decomposition of chemisorbed or physisorbed CH2CHCHCCCH2 to surface-bound CH2CCCHCHCH and H on Al/Ir-terminated IrAl(110) / RPBE//rev-vdW-DF2 (remark: not checked against measurements) / ΔE_rxn (species adsorbed separately) -0.05 eV
a-Si3N4 with 4.3 NH2/nm² and 4.3 NH/nm², reaction N-H* + Hf(MeCp)2Me(OMe) → N-Hf(MeCp)2(OMe)* + CH4 (Hf(MeCp)2Me(OMe) = methoxo(methyl)bis(methylcyclopentadienyl)hafnium) at a full inhibitor layer of acetylacetone (enol) (bound by Hacac + NH2* → C5H7O2* + NH3; 3.4 per nm²), less one molecule per cell,, cell footprint 1.16 nm² / r2SCAN+rVV10 (remark: not checked against measurements; its edge-sharing tetrahedra may be unusually reactive; one patch of a glass that a learned potential made; the slab has a lower form) / E(adsorbed products) − E(separated reactants) 0.24 eV
splitting of surface-bound CH3NCH2 into surface-bound CH3NCH and one hydrogen adatom on the (001) face of beta-Mo2N terminated by molybdenum and nitrogen / RPBE//rev-vdW-DF2 (remark: not checked against measurements) / ΔE_rxn (species adsorbed separately) 0.00 eV
reaction Ti(C2H5)(CH3)Cl2* + H* → Ti(CH3)Cl2* + C2H6* on Al-terminated γ-TiAl(110) / r2SCAN+rVV10//rev-vdW-DF2 (remark: this method puts whole depositions too far uphill; the energy of spin polarization is rev-vdW-DF2's; the slab's lower magnetic state isn't used) / ΔE_rxn (species adsorbed separately) 0.28 eV
decomposition of chemisorbed or physisorbed CH3OH to surface-bound CH3O and H on Al/Sc-terminated Al3Sc(111) / rev-vdW-DF2 (remark: not checked against measurements) / ΔE_rxn (species adsorbed separately) -1.29 eV
Si(100)-(2×1), with one OH and one H on each dimer, and every OH on the same side of the row, reaction O-H* + O-Si(SiCl3)Cl2* → (O)2Si(SiCl3)Cl* + HCl (later ligand exchange; following O-H* + Si2Cl6 → O-Si(SiCl3)Cl2* + HCl; the grafted Si is bonded to one O of the surface; SiCl3 = trichlorosilyl), 1.18 nm² cell / ωB97M-V//r2SCAN+rVV10 (remark: not checked against measurements; may be largely strain) / net reaction energy to the desorbed, separated products 0.53 eV / ΔEr to the adsorbed product state, prior to desorption 0.67 eV
decomposition of chemisorbed or physisorbed CoH(PF3) to surface-bound Co(PF3) and H on Al/Co-terminated CoAl(110) / rev-vdW-DF2 (remark: this method puts whole depositions too far uphill; a ligand is bound by another atom than usual; the program warned about an electronic state) / ΔE_rxn (species adsorbed separately) -0.15 eV
reaction Pt(cod)* → Pt* + cod* on Si-terminated PtSi(011) (axes b < a < c), cod: 1,5-cyclooctadiene / optB88-vdW//rev-vdW-DF2 (remark: this method puts whole depositions too far uphill) / ΔE_rxn (species adsorbed separately) 0.43 eV
decomposition of chemisorbed or physisorbed TiCl4 to surface-bound TiCl3 and Cl on N/Ti-terminated TiN(100) / optB88-vdW//rev-vdW-DF2 (remark: this method puts whole depositions too far uphill) / ΔE_rxn (species adsorbed separately) 0.92 eV
clean (111) surface of copper, reaction HfCp(NMe2)3 → C11H22HfN3* + H* (by C-H scission; HfCp(NMe2)3 = (cyclopentadienyl)tris(dimethylamido)hafnium) at a full inhibitor layer of HCOOH (bound by HCOOH → CHO2* + ½ H2; 6.7 per nm²), cell footprint 1.48 nm² / optB88-vdW//r2SCAN+rVV10 (remark: not checked against measurements; the inhibitors move aside, over an unknown barrier) / E(adsorbed products) − E(separated reactants) -1.15 eV
CH2C(O)CHC(CH)O* → CH2C(O)CHCO* + CH* on Rh(111) / RPBE//rev-vdW-DF2 (remark: not checked against measurements) / ΔE_rxn (species adsorbed separately) -0.45 eV
OH-terminated amorphous Ta2O5 (4.7 OH nm⁻²), reaction O-H* + Hf(OiPr)4 → O-Hf(OiPr)3* + iPrOH (Hf(OiPr)4 = tetraisopropoxohafnium), cell footprint 1.27 nm² / rev-vdW-DF2//r2SCAN+rVV10 (remark: not checked against measurements; one patch of a glass that a learned potential made; the path is probably at a poor site; the slab has a lower form) / E(adsorbed products) − E(separated reactants) -1.87 eV / reaction energy to the fully separated products, referenced to the separated reactants -1.32 eV / reaction energy including product desorption, relative to the separated reactants, with the surface annealed -1.96 eV / gaseous product desorption energy 0.54 eV
Pt(111) with 3.7×10¹⁴ Br/cm² on its terrace, etch step *PtBr + *Br → PtBr2(g) (the Pt is an adatom, and takes Br from the terrace), simulation cell with a 1.07 nm² cross-section parallel to the surface / rev-vdW-DF2//r2SCAN+rVV10 (remark: not checked against measurements; its electronic state is in doubt) / ΔEr to the lowest-energy adsorbed product found -0.52 eV
elementary step CCHCHCHCCHC* + * → CCHCCHCHCC* + H* on Ru(10-11) / r2SCAN+rVV10//rev-vdW-DF2 (remark: not checked against measurements) / ΔE_rxn (species adsorbed separately) 0.07 eV
clean (110) surface of tungsten, reaction HfCp(OMe)3 → Hf(OMe)3* + C5H5* (HfCp(OMe)3 = (cyclopentadienyl)trimethoxohafnium), cell footprint 1.13 nm² / RPBE//r2SCAN+rVV10 (remark: not checked against measurements) / E(adsorbed products) − E(separated reactants), with the surface annealed -0.99 eV
amorphous InGaZnO4 with a surface OH concentration of 6.9 per nm², reaction O-H* + O-SiH2(NEt2)* → (O)2SiH2* + HNEt2 (later ligand exchange; following O-H* + SiH2(NEt2)2 → O-SiH2(NEt2)* + HNEt2; the grafted Si is bonded to one O of the surface), cell cross-section 1.16 nm² parallel to the surface / r2SCAN+rVV10 (remark: not checked against measurements; may be largely strain; one patch of a glass that a learned potential made) / net reaction energy to the desorbed, separated products 1.61 eV / ΔEr to the adsorbed product state, prior to desorption 0.61 eV / ΔE_des of the gaseous product 1.00 eV
amorphous SiCN:H dielectric whose H atomic fraction is 39% (represented by Si36N22C28H54), reaction Si-N + H2S → Si-SH + H-N of one molecule with one Si-N bond, for one typical Si–N bond of length 1.75 Å, Si bound to 1 N and 3 C, departing N bound to 3 Si, Si–N–Si angles of 119° and 143° to this bond / PBE0-D3(BJ) on r2SCAN+rVV10 geometries (remark: the same calculation in r2SCAN+rVV10 missed its lab check on reaction energies; the glass is a bond-switching model) / ΔE_rxn (vs. free molecule + empty glass, negative = favourable) 0.12 eV
dissociation of adsorbed SiH2Cl into adsorbed SiHCl and an adsorbed H atom on Ni-terminated δ-Ni2Si(100) (axes b < a < c) / rev-vdW-DF2 (remark: not checked against measurements) / ΔE_rxn (species adsorbed separately) 0.29 eV
the reaction Al(N(CH3)2)2* + NiCl2* → Al(N(CH3)2)2Cl* + NiCl* on Al/Ni-terminated NiAl(110) / rev-vdW-DF2 (remark: this method puts whole depositions too far uphill) / ΔE_rxn (species adsorbed separately) -0.60 eV
the reaction SiFN(CH3)2* → N(CH3)2* + SiF* on Si-terminated hexagonal MoSi2(10-11) / optB88-vdW//rev-vdW-DF2 (remark: not checked against measurements) / ΔE_rxn (species adsorbed separately) 0.12 eV
OH-terminated amorphous SiO2 (4.1 OH nm⁻²), reaction [C2F3O2]* + Mo(CO)6 → [C2F3O2]Mo(CO)5* + CO at a full inhibitor layer of CF3COOH (bound by CF3COOH + OH* → C2O2F3* + H2O; 3.4 per nm²), less one molecule per cell,, cell footprint 1.45 nm² / HSE06-D3(BJ)//r2SCAN+rVV10 (remark: not checked against measurements; one patch of a glass that a learned potential made; the separated products may be too high; the slab has a lower form) / reaction energy to the fully separated products, referenced to the separated reactants 0.90 eV
elementary step N2H4* + * → NH2NH* + H* on Ni(111) / RPBE//rev-vdW-DF2 (remark: not checked against measurements) / ΔE_rxn (species adsorbed separately) -0.36 eV
cyclo[CH(SiH)CHCHCHCH](ads) → cyclo[CH(Si)CHCHCHCH](ads) + H(ads) over Si-terminated CoSi2 (111) / RPBE//rev-vdW-DF2 (remark: not checked against measurements) / ΔE_rxn (species adsorbed separately) -0.43 eV
reaction Ti(N(CH3)2)2(CH3)Cl* → Ti(N(CH3)2)2Cl* + CH3* on Al-terminated Al3Ti(110) / r2SCAN+rVV10//rev-vdW-DF2 (remark: this method puts whole depositions too far uphill) / ΔE_rxn (species adsorbed separately) -0.01 eV